Q: What does LAK on r²SCAN geometries give for SiGe (F-43m) with Sb on 1.56% of the Si sites (3.7×10²⁰ cm⁻³) (ordered alloy, periodic array of neutral dopants, at the undoped r2SCAN lattice, no spin-orbit coupling) (remark: the same calculation in HSE06 missed its lab check)?
A: The rigid-band electron optical effective mass of the undoped host at equal carrier density is 0.338 m₀ and the unscreened intraband plasma energy ħω_p of the dopant-free host with the Fermi level rigidly shifted to the same electron density is 1.22 eV.

Task: estimate the DLPNO-CCSD(T)/CBS//B3LYP-D4 plus ωB97M-V/SMD solvation result for H3PO4 + Ti(OH)3(NHTi(OH)3) → Ti(OH)3(OP(O)(OH)2) + Ti(OH)3(NH2) (aqueous phase) (1 M in pure H2O, no dissociation, no explicit solvent waters) (remark: checked against only a few measurements).
Answer: free-energy change ΔG from reactants to products at 25 °C -84.5 kJ mol⁻¹

Q: What does RPBE ΔSCF on r²SCAN+rVV10 geometries give for a surface Co atom (bonded to 7 Si, and to Ti of the adsorbate; 0.6 Å below the adsorbate-free surface's top heavy atom) beside intact adsorbed Ti(NMe2)4 on Si-terminated bare CoSi2(111) surface (outermost trilayer Si-Co-Si) (adsorption density 0.91 nm⁻²) (remark: its lab check passed, but had no case like this)?
A: The Co 2p3/2 core-level shift with respect to the substrate line is -0.19 eV.

Task: estimate the DD-PBE0 on HSE06 geometries result for a vacancy of Ti in rutile TiO2 in P42/mnm (charge 0, spin 1, about C1 symmetry, nucleus: O with 1 O at 1.21 Å and 2 Ti at 2.41 to 2.61 Å, 1.21 Å from the atom with the most spin) (remark: the state is in doubt).
Answer: ¹⁷O hyperfine coupling (A_xx + A_yy + A_zz)/3 -26.3 MHz, uniaxial hyperfine constant b of the oxygen-17 nucleus (A∥ = a + 2b) 38.0 MHz, ¹⁷O nuclear quadrupole coupling e²Qq/h -9.76 MHz and spin density integrated over the atom's Voronoi cell 0.828 electrons

Q: What does DD-r²SCAN give for O on N's site next to a vacancy of N in wurtzite GaN in P63mc (in its lowest form at each charge) (remark: not checked against measurements)?
A: The V_rel (q = 0) is -1.6 Å³, the dE_f/dε for biaxial strain in the (001) plane, tension positive, q = 0 is 34 meV/%, the minimum ∂E_form/∂ε over orientations, uniaxial tension along [100] with lateral relaxation, charge state 0 is -37 meV/% and the rate of change of the formation energy with uniaxial-stress tensile strain along [100], q = 0, highest value over orientations is 107 meV/%.

Task: estimate the r²SCAN+rVV10 result for the short-circuited Ti/wz-Ga0.67Sc0.33N/Ti heterostructure with all layers (0001)-oriented (8 cation layers thick, ordered alloy with zigzag minority-cation chains, hcp Ti strained to match the film, single domain) (remark: this method missed its lab check; an electrode reconstructed; an interface reacted; includes any change in the interface's bonding).
Answer: electron barrier with polarization pointing away from the electrode minus that with it pointing toward the electrode -0.60 eV, electron barrier for polarization away from the electrode minus that for polarization toward it, with the difference scaled to a thick film -0.58 eV and eff. screening length -0.022 Å

Q: What does r²SCAN ΔSCF on r²SCAN+rVV10 geometries give for an O atom (bonded to Mo) of intact adsorbed MoOCl4 on HfO2(-111) (monoclinic, hydroxylated, 2.3 terminal OH nm⁻² + 2.3 bridging OH nm⁻²) (adsorption density 0.76 nm⁻²) (remark: its lab check passed, but had no case like this; partly dissociated, with a bond stretched by over 18%; a bond of the surface opens; less sure, as electrons probably drifted into a level that the hole pulls down)?
A: The O 1s binding energy (referenced to the vacuum level of the adsorbate-free surface, calibrated to one measured line) is 536.74 eV, the O 1s core-level shift with respect to the substrate line is 1.53 eV and the core-hole screening contribution to the O 1s BE shift relative to the substrate signal is -0.65 eV.

Q: What does DFT-r2SCAN give for an O atom (bonded to 3 In and 1 Zn; 3.14 Å from the defect) at an O vacancy holding two H (charge +2; as one H on metal and a hydroxyl; the missing O was bonded to 1 In and 2 Ga; nearest metals Ga at 1.7 Å, In at 2.2 Å, Ga at 2.5 Å, Zn at 3.0 Å and Ga at 3.5 Å) in low-density amorphous InGaZnO4 (5.53 g/cm³) (remark: not checked against measurements; a learned potential made the glass; without the cell's charged background, about 0.2 eV higher per unit of positive charge; with the core hole its sign may differ)?
A: The initial-state contribution to the O 1s binding energy shift from the average over O atoms in the defect-free film is 0.03 eV and the initial-state O 1s core-level shift (CLS) from the same atom's binding energy in the pristine structure is 0.26 eV.